With PET-OMAD-S (machine-learned potential), we obtain for trigonal Al<sub>3</sub>PSb<sub>2</sub> in No. 156 (uniaxial strain ε = -1.6% along [0001]) a strain energy per atom of 2.173 meV atom⁻¹ and a uniaxial normal stress (compression negative) of -1.652 GPa.
With r2SCAN+D3(BJ), we obtain for monoclinic AgNCO in No. 11 (-4.5% strain along [100], no Poisson relaxation) a strain energy per atom of 3.581 meV atom⁻¹ and a uniaxial normal stress (compression negative) of -1.982 GPa.
Calculations on Rb2MgGeTe4 in I-42m (-0.8% biaxial strain in the (100) plane) with r2SCAN meta-GGA yield a strain energy per atom of 0.629 meV atom⁻¹ and an average in-plane stress (tensile positive) of -0.354 GPa.
Calculations on orthorhombic ordered Zn<sub>0.5</sub>Cd<sub>0.25</sub>Hg<sub>0.25</sub>S<sub>0.75</sub>Se<sub>0.25</sub> in No. 38 ((100) biaxial strain, ε = +0.75%) with DFT (PBEsol) yield a strain energy per atom of 0.879 meV atom⁻¹ and an average in-plane stress (tensile positive) of 0.826 GPa.
Calculations on CuPt-ordered In<sub>0.5</sub>Ga<sub>0.5</sub>P ((10-10) biaxial strain, ε = +3%) with PET-OMat-S+D3(BJ) (machine-learned potential) yield a strain energy per atom of 17.50 meV atom⁻¹ and an average in-plane stress (tensile positive) of 3.986 GPa.
With MACE-MPA-0 (machine-learned potential), we obtain for chalcostibite CuSbS2 in Pnma (-2.4% uniaxial strain along [010]) a strain energy per atom of 2.289 meV atom⁻¹ and a uniaxial normal stress (compression negative) of -1.430 GPa.
Calculations on cubic BaSiF<sub>6</sub> in No. 225 ((001) biaxial strain, ε = +4.5%) with vdW-DF-cx yield a strain energy per atom of 27.28 meV atom⁻¹ and an average in-plane stress (tensile positive) of 4.147 GPa.
With r2SCAN meta-GGA, we obtain for Ga2Se2Te in I41md (-3% uniaxial strain along [001], other dimensions held) a strain energy per atom of 3.856 meV atom⁻¹ and a uniaxial normal stress (compression negative) of -1.451 GPa.
With DFT (PBEsol), we obtain for orthorhombic GaAl<sub>2</sub>N<sub>3</sub> in No. 71 (uniaxial strain ε = -0.8% along [010]) a strain energy per atom of 0.574 meV atom⁻¹ and a uniaxial normal stress (compression negative) of -2.575 GPa.
Calculations on orthorhombic Au<sub>3</sub>In in No. 59 ((001) biaxial strain, ε = +1.5%) with HSE12s (remark: doubtful) yield a strain energy per atom of 3.829 meV atom⁻¹.
Calculations on B4N3P in Cm (-1% biaxial strain in the (001) plane) with DFT (PBEsol) yield a strain energy per atom of 3.299 meV atom⁻¹ and an average in-plane stress (tensile positive) of -7.261 GPa.
Calculations on beta-MoSi<sub>2</sub> (under +3.6% shear between [1-100] and [0001]) with AM05 yield a strain energy per atom of 8.042 meV atom⁻¹ and a shear component of the stress tensor of 5.421 GPa.
With MACE-MPA-0 (machine-learned potential), we obtain for orthorhombic Cs<sub>2</sub>CdS<sub>2</sub> in No. 72 (+1.6% biaxial strain parallel to (010), zero out-of-plane strain) a strain energy per atom of 2.708 meV atom⁻¹ and an average in-plane stress (tensile positive) of 0.723 GPa.
Calculations on KHg2InSe4 in I222 (+3% shear strain between [100] and [010]) with PET-OMAD-S (machine-learned potential) yield a strain energy per atom of 1.003 meV atom⁻¹ and a shear component of the stress tensor of 0.367 GPa.
With r2SCAN+D3(BJ), we obtain for MgGeO<sub>3</sub> ilmenite (-3% strain along [0001], no Poisson relaxation) a strain energy per atom of 8.966 meV atom⁻¹ and a uniaxial normal stress (compression negative) of -10.17 GPa.
With GFN1-xTB (tight binding), we obtain for orthorhombic ordered Sn<sub>0.5</sub>Ge<sub>0.2</sub>Si<sub>0.3</sub> in No. 44 (-2.4% biaxial strain parallel to (100), zero out-of-plane strain) a strain energy per atom of 14.96 meV atom⁻¹ and an average in-plane stress (tensile positive) of -3.741 GPa.
Calculations on orthorhombic TaNb<sub>3</sub>AsBi<sub>3</sub> in No. 25 (uniaxial strain ε = -1.2% along [010]) with MACE-MPA-0 (machine-learned potential) yield a strain energy per atom of 0.528 meV atom⁻¹ and a uniaxial normal stress (compression negative) of -0.653 GPa.
With PET-OMAD-S (machine-learned potential), we obtain for rhombohedral ordered Ga<sub>0.5</sub>Al<sub>0.5</sub>P in No. 166 ((0001) biaxial strain, ε = +1%) a strain energy per atom of 2.085 meV atom⁻¹ and an average in-plane stress (tensile positive) of 1.597 GPa.
With bond-order (force field), we obtain for SC16 GaAs in No. 205 (+2.25% biaxial strain parallel to (111), zero out-of-plane strain) a strain energy per atom of 9.685 meV atom⁻¹ and an average in-plane stress (tensile positive) of 3.693 GPa.
Calculations on orthorhombic W<sub>2</sub>RuNi in No. 25 (+2% strain along [001], no Poisson relaxation) with PET-OMat-S (machine-learned potential) yield a strain energy per atom of 6.872 meV atom⁻¹ and a uniaxial normal stress (compression negative) of 7.596 GPa.
Calculations on rhombohedral ordered Sc<sub>0.5</sub>Ga<sub>0.5</sub>N in No. 166 (uniaxial strain ε = -2% along [0001]) with r2SCAN meta-GGA yield a strain energy per atom of 5.540 meV atom⁻¹ and a uniaxial normal stress (compression negative) of -8.473 GPa.
Calculations on monoclinic ordered Sn<sub>0.375</sub>Ge<sub>0.625</sub> in No. 8 (+3% biaxial strain parallel to (001), zero out-of-plane strain) with MACE-MPA-0 (machine-learned potential) yield a strain energy per atom of 16.57 meV atom⁻¹ and an average in-plane stress (tensile positive) of 2.922 GPa.
Calculations on CdI2-type SiS<sub>2</sub> (under +3.6% shear between [11-20] and [0001]) with optB88-vdW yield a strain energy per atom of 0.815 meV atom⁻¹ and a shear component of the stress tensor of 0.384 GPa.
Calculations on InAl3N4 in Pm (+2% biaxial strain in the (010) plane, other dimensions held) with r2SCAN meta-GGA yield a strain energy per atom of 12.59 meV atom⁻¹ and an average in-plane stress (tensile positive) of 8.606 GPa.
With GFN1-xTB (tight binding), we obtain for trigonal Sn<sub>6</sub>SiC in No. 156 ((0001) biaxial strain, ε = +0.75%) a strain energy per atom of 0.693 meV atom⁻¹ and an average in-plane stress (tensile positive) of 0.462 GPa.
With DFT-LDA, we obtain for α-PtO<sub>2</sub> in No. 186 (+2% biaxial strain parallel to (0001), zero out-of-plane strain) a strain energy per atom of 14.21 meV atom⁻¹ and an average in-plane stress (tensile positive) of 9.883 GPa.
With GFN1-xTB (tight binding), we obtain for tetragonal B<sub>5</sub>N<sub>4</sub>P in No. 82 (uniaxial strain ε = +0.8% along [001]) a strain energy per atom of 0.702 meV atom⁻¹ and a uniaxial normal stress (compression negative) of 4.018 GPa.
With HSE06 hybrid DFT, we obtain for cubic LiCu<sub>3</sub> in No. 221 (under +3.6% shear between [110] and [001]) a strain energy per atom of 2.818 meV atom⁻¹ and a shear component of the stress tensor of 2.158 GPa.
Calculations on tetragonal Rb<sub>2</sub>Ca<sub>2</sub>SbBi in No. 99 (uniaxial strain ε = -1.5% along [100]) with DFT (PBEsol) yield a strain energy per atom of 0.898 meV atom⁻¹ and a uniaxial normal stress (compression negative) of -0.471 GPa.
Calculations on Bi2O2Se in I4/mmm (+1% uniaxial strain along [100]) with GAM yield a strain energy per atom of 0.572 meV atom⁻¹ and a uniaxial normal stress (compression negative) of 1.049 GPa.
Calculations on Pb2Sn2Se2STe in Cm (+3% biaxial strain in the (001) plane, other dimensions held) with DFT (PBEsol) yield a strain energy per atom of 15.79 meV atom⁻¹ and an average in-plane stress (tensile positive) of 2.600 GPa.
Calculations on cubic ordered Mg<sub>0.75</sub>Zn<sub>0.25</sub>O in No. 221 ((001) biaxial strain, ε = +1%) with DFT (PBEsol) yield a strain energy per atom of 1.618 meV atom⁻¹ and an average in-plane stress (tensile positive) of 2.949 GPa.